a shorted capacitor of polar (Pca21) Hf0.5Zr0.5O2 (001) between W(110) electrodes, 8 cation planes thick, ordered alloy, bcc W strained to fit the film, abrupt single-domain model, polarization counted from cubic fluorite, with Hf in place of all the outermost cations at its top interface / TASK on r²SCAN+rVV10 geometries (remark: not checked against measurements) / difference between the polarities in the two interfaces' mean electron barrier (polarized up minus down): -0.02 eV
F-decorated V_O near the interface between the (001) face of monoclinic HfO$_2$ and amorphous SiO$_2$, 6.2 Å into the amorphous SiO2 from interface 1 / hybrid DFT (HSE06) (remark: one site in one model; includes a wider rearrangement of the stack; not checked against measurements) / binding energy (positive if bound) relative to interstitial F 4.7 Å into the amorphous SiO2 (Fermi level at the VBM of monoclinic HfO2): 1.15 eV / binding energy (positive if bound) relative to interstitial F 4.7 Å into the amorphous SiO2 (Fermi level at mid-gap of monoclinic HfO2): 1.15 eV
diamond (Fd-3m) with 0.781% of the C atoms replaced by Ga (1.4×10²¹ cm⁻³), periodic array of neutral dopants, at the undoped r2SCAN lattice / DFT (r2SCAN) (remark: not checked against measurements) / calculated change in the band gap from the dopants' lattice strain alone: -0.035 eV
interstitial H in amorphous In2O3 (in cells of 150 atoms), mean over sites, Fermi level at the conduction band minimum, against ½H2 / HISS (remark: a learned potential made the glass; not checked against measurements; some of its traps are shallow in r2SCAN, and may ionise in a larger cell) / formation energy (charge -1): 1.05 eV
amorphous phase of In-Ga-Zn-O with 4:1:1 cation stoichiometry, In atom (bonded to 6 O at 2.14 to 2.48 Å), defect-free, quenched sample 7 / LAK on r²SCAN geometries (remark: such values missed their lab check, which had only other elements; a learned potential made the glass) / quadrupole coupling C_Q of ¹¹⁵In: 178 MHz
In-doped polar orthorhombic ZrO$_2$ (Pca2₁) with In on 6.25% of cation sites and charge-compensating vacancies on 1.56% of O sites, (111) film at -2% biaxial strain, one quasi-random Zr30In2O63 cell, uniform polarization reversal with oxygen crossing the cation planes, through Pbcm / HSE06 on r²SCAN+rVV10 geometries / calculated band gap (at the transition state): 4.87 eV
cyclo[CH(SiI$_2$)CHCHCHCH]_ads → cyclo[CH(SiI)CHCHCHCH]_ads + I_ads at the Co/Si-terminated CoSi$_2$(110) surface / r²SCAN+rVV10//rev-vdW-DF2 (remark: the same calculation in rev-vdW-DF2 missed its lab check; no saddle, as the path falls straight to the products) / energy of the proposed path's top above the adsorbed reactant: 0.01 eV
Si$_2$N$_2$O (Cmc2$_1$), B–N defect pair (B$_{\mathrm{Si}}$–N$_{\mathrm{O}}$), in its lowest form at each charge / DD-r²SCAN (remark: not checked against measurements) / relaxation volume (charge +1, Fermi level at the valence band top): -2.6 Å³ / relaxation volume (charge +1, Fermi level at the conduction band bottom): 7.6 Å³
surface reaction CH$_3$OH* → CH$_2$OH* + H* over Ir(111) in the presence of 1.9 adsorbed acac groups per nm², 1.61 nm² cell, acac: acetylacetonate / harmonic transition-state theory on r²SCAN+rVV10//rev-vdW-DF2 (remark: the same calculation in rev-vdW-DF2 missed its lab check on clean surfaces' barriers; any barrier to entering the layer is left out) / log10 of the reaction probability per collision from the gas (300 °C, if the layer doesn't block it): -0.8
the aqueous conversion of [NiCl(H2O)5]²⁺ (octahedral, doublet) to [NiCl(H2O)5]²⁺ (octahedral, quartet) / LC-ωPBE-D3(BJ)/SMD//B3LYP-D4 with no outer waters (remark: not checked against measurements; spin-contaminated) / standard Gibbs energy change at 25 °C: 7.9 kJ/mol
Ga$_2$O$_3$ (amorphous), reaction Ga-O + NH3 → Ga-NH2 + H-O of one molecule with one Ga-O bond, at one 1.79 Å bond picked for a low transition state and for a low product, with the attacked Ga bonded to 4 O, and the leaving O to 2 Ga at an angle of 103° to the bond / r²SCAN+rVV10 (remark: a learned potential made the glass; other bonds change too; rough, as the saddle's unstable mode wasn't resolved; the attacked bond doesn't fully break; includes a lasting rearrangement of the glass) / zero-point correction to the transition-state energy (relative to the free gas and the empty glass): 0.05 eV
interfacial O-vacancy–2H complex at the Al$_2$O$_3$/GaAs(001) interface with As termination, 1.8 Å into the amorphous Al2O3 from interface 1, the upper As-terminated (001) face of GaAs against Al2O3 / HISS (remark: one site in one model; not checked against measurements) / binding energy (positive if bound) relative to 2 free H atoms (charge 0 before and after): 4.98 eV / binding energy (positive if bound) relative to 2 free H atoms (Fermi level at the VBM of GaAs): 4.98 eV / binding energy (positive if bound) relative to 2 free H atoms (Fermi level at mid-gap of GaAs): 4.98 eV / binding energy (positive if bound) relative to 2 free H atoms (Fermi level at the CBM of GaAs): 4.98 eV
TiC(100)-supported Mg_3 cluster (bare support), unreacted with the surface / r²SCAN+rVV10 (remark: this method missed its lab check) / energy of the heaped or upright form less the flat-lying form: 0.84 eV
bilayer of α-In2Se3-type Al2Se3 (fourfold side up) on α-In2Se3-type Al2Se3 (fourfold side down) in AbBcA AcBbA stacking, sites lettered from the bottom, anions in capitals / optB86b-vdW (remark: not checked against measurements; sensitive to the choice of valence shells) / energy relative to AbBcA BaCcB stacking: 74.60 meV per unit cell / interlayer spacing between the facing atomic planes: 3.859 Å
alpha-quartz SiO$_2$, Pb substitutional on Si, charge -1, spin 1/2, about C1 symmetry, nucleus: Pb with 4 O at 2.10 to 2.18 Å, part of the defect and with the most spin / r²SCAN on HSE06 geometries (remark: the isotropic part lacks core polarization) / isotropic ²⁰⁷Pb hyperfine coupling a: 32222 MHz / axial ²⁰⁷Pb hyperfine coupling b (A∥ = a + 2b): 66.5 MHz
bare AlN(10-10) surface, ordered monolayer of the thiol C10H5F17S (R-SH → RS* + H*, R = 1H,1H,2H,2H-perfluorodecyl, H* on a surface anion), 3.24 molecules per nm², 1 per cell / BEEF-vdW on rev-vdW-DF2 geometries (remark: not checked against measurements) / reaction energy per molecule (from the uncoated surface and the gas, negative if favourable): -3.76 eV
surface reaction CH$_3$C(CH)NC(CH$_2$)NC(CH$_2$)CH$_3$* → CH$_3$C(CH)NC(CH$_2$)NC(CH$_2$)CH$_2$* + H* over η2-CuAl(001) (Al/Cu termination, b < c < a setting) / optB88-vdW//rev-vdW-DF2 (remark: not checked against measurements) / reaction energy (each species adsorbed separately): 0.48 eV
polar orthorhombic (Pca21) HfO2 with Al on 12.5% of the cation sites and W on 6.25% of the cation sites, stress-free, one quasi-random Hf26Al4W2O64 cell, single domain, axis 1 the long one and 3 along the polarization as counted from fluorite / r²SCAN+rVV10 (remark: not checked against measurements) / piezoelectric constant e33: -2.07 C/m² / piezoelectric constant e31: -3.41 C/m² / piezoelectric constant e32: -2.15 C/m² / piezoelectric constant e15: -0.64 C/m² / piezoelectric constant e24: 0.55 C/m²
Al(111) with no preadsorbed species, band of the umbrella of CH3 bonded to Si (3 modes per cell) at the reacting site after the step SiMe3(NMe2) → SiMe3* + NMe2*, 1.1 nm² cell / r²SCAN+rVV10 (remark: such values missed their lab check in r2SCAN+rVV10; the product may have lower forms) / harmonic wavenumber of the band's lowest mode: 1237 cm-1 / harmonic wavenumber of the band's highest mode: 1250 cm-1
diamond cubic Si (Fd-3m), Au–Sb defect pair (Au$_{\mathrm{Si}}$–Sb$_{\mathrm{Si}}$), charge 0, spin 1, about C3v symmetry, nucleus: Sb with 3 Si at 2.52 to 2.53 Å and 1 Au at 2.62 Å, part of the defect, 2.62 Å from the atom with the most spin / r²SCAN on HSE06 geometries (remark: the ground state is unsure; rough, as it's sensitive to the k-mesh; the isotropic part lacks core polarization; in a test radical the isotropic part was over 25% off the all-electron value) / isotropic ¹²¹Sb hyperfine coupling a: -75.0 MHz / axial ¹²¹Sb hyperfine coupling b (A∥ = a + 2b): -3.00 MHz
fcc Rh Σ7(321)[-111] symmetric tilt GB with Ti solute, substituting for Rh, 3.7 solute atoms per nm² / r²SCAN + Landauer transport (remark: this method missed its lab check on pure metals' clean boundaries; the solute hardly binds there; the solute's site lies off the boundary plane; may not be converged) / specific resistance added to the clean boundary's: 0.127 fΩ m² / specific resistance: 0.630 fΩ m² / mean electron reflection probability: 59.3 % / Landauer conductance per area: 0.9411 ×10¹⁵ S/m²
reaction MoH2Cp2* → MoH2(Cp)* + (Cp)* on Si-terminated tetragonal MoSi2(112) precovered with 6.1 Cl per nm², 1.65 nm² cell / RPBE//rev-vdW-DF2 (remark: the surface itself rearranges; the layer rearranges into a higher form than its reference, and a lower one may exist; the search may have missed a lower arrangement of the layer; may include a further rebuilding of the surface; DFT didn't follow the whole path; it binds differently on the clean surface; the clean surface's value is doubtful) / energy of the transition state less that on the clean surface, both relative to the gas: 3.36 eV
[WO$_2$F$_2$(OH)$_2$]3− in water, octahedral, doublet / B3LYP-D4/C-PCM with 12 explicit outer waters / mean bond length from W to F: 2.121 Å / mean bond length from W to oxo: 1.825 Å / mean bond length from W to hydroxide: 2.052 Å / number of hydrogen bonds donated to the outer waters: 0.00 / number of hydrogen bonds accepted from the outer waters: 10
wurtzite ZnO, N–Na defect pair (N$_{\mathrm{O}}$–Na$_{\mathrm{Zn}}$), charge +2, C1 symmetry / RPBE at r²SCAN's lattice / bond length N-O (at the defect): 1.265 Å
amorphous In-Ga-Zn oxide (In:Ga:Zn = 2:1:3), O atom (neighbours Zn at 1.89 Å (which has 4 O), Ga at 2.10 Å (5 O), In at 2.19 Å (5 O), In at 2.37 Å (6 O), Zn at 2.50 Å (5 O)), defect-free, quenched sample 5, 1 eV broadening, energy scale calibrated to ZnO's measured peak / r²SCAN with a full core hole (remark: such values missed their lab check; a learned potential made the glass) / onset of the O K-edge absorption (where the cross-section reaches 0.25 Mb): 531.66 eV / centroid of the O K-edge absorption (over 528 to 548 eV): 538.45 eV / peak energy of the O K-edge absorption (1st of 2 peaks): 533.4 eV / peak energy of the O K-edge absorption (2nd of 2 peaks): 539.7 eV
Al impurity at the coincidence-matched Rh(111)/bilayer-graphene heterointerface, one solute atom per 0.81 nm², matched at 13:16 surface cells, rotated by 13.9°, graphene strained by -1.6% and -1.6% / r²SCAN+rVV10 (remark: the same calculation in r2SCAN missed its lab check; an idealized interface, with no sites tried inside the graphene; the host has moments that may be an artifact) / Rice-Wang change in the work of separation per solute atom (negative if embrittling) (solute on the Rh fracture surface): 0.02 eV / change in the work of separation per area (solute on the Rh fracture surface): 0.00 J/m²
amorphous InGaZnO$_4$ with 6.9 OH/nm², band of the antisymmetric N-C stretch of CH2 bonded to C and N (mixed with the rock of CH3 bonded to C; one mode per cell) at the reacting site before the step O-SiH2(NEt2)* + H2O → O-SiH2(OH)* + HNEt2 (earlier: SiH2(NEt2)2 binds at O-H and loses NEt2 as HNEt2), 1.2 nm² cell / rev-vdW-DF2 (remark: one small patch, and a learned potential made the glass) / mean length of the stretching bonds: 1.478 Å
amorphous In-Ga-O with In:Ga = 3:1, O atom (bonded to 3 In and 1 Ga at 1.93 to 2.32 Å), defect-free, quenched sample 5 / LAK on r²SCAN geometries (remark: such values missed their lab check; a learned potential made the glass) / quadrupole coupling C_Q of ¹⁷O: 2.58 MHz
bare (111)-oriented platinum surface, Al atom (in C4H10AlO; bonded to O and C, and to 2 Pt of the surface) of the adsorbed product of the step AlMe2(OiPr) → AlMe(OiPr)* + Me*, coverage 0.94 per nm² / r²SCAN on r²SCAN+rVV10 geometries (remark: the program warned about the relaxation's electronic state; the product may have lower forms) / Bader charge of Al (ground state): 2.25 e / Bader charge of Al (with the core hole, counting its charge): 1.96 e / adsorbate's gain of Bader electrons with the core hole (which overstates the charge transfer): 1.13
Al-Sc compound Al$_3$Sc (Pm-3m), L12 structure, under a constant hydrostatic pressure of 4 GPa, in tension along [111], other stresses relaxed, stress and strain counted from the hydrostatic state / DFT (r2SCAN) / strain enthalpy (at 15% tensile strain): 178.4 meV/atom
Cu(111) with no preadsorbed species, band of the bend of CH bonded to two C and Ru (mixed with the skeletal bend at CH bonded to two C and Cu; bend of CH bonded to two C and Cu; the 6th highest in wavenumber of 6 such; 6 modes per cell) at the reacting site after the step RuCp2 → Ru(C5H5)* + C5H5*, 0.9 nm² cell / rev-vdW-DF2 (remark: not checked against measurements; the product may have lower forms) / infrared intensity (per cell, field normal to the surface): 13 km/mol
solid phase of OsF$_6$, molecular crystal, space group Pnma, 4 formula units per primitive cell / rev-vdW-DF2 (remark: this method missed its lab check on differences between like compounds; melting and decomposition are ignored; the crystal's vibrations may need more k-points; the crystal's electronic state is unsure; a free molecule's electronic state is unsure; this functional's sublimation energies depend on the pseudopotentials) / log10 of the vapor pressure in Pa (-125 °C): -1.3 / log10 of the vapor pressure in Pa (-75 °C): 2.5 / log10 of the vapor pressure in Pa (-25 °C): 4.8 / log10 of the vapor pressure in Pa (25 °C): 6.3 / sublimation temperature at a vapor pressure of 1 Torr: 191 K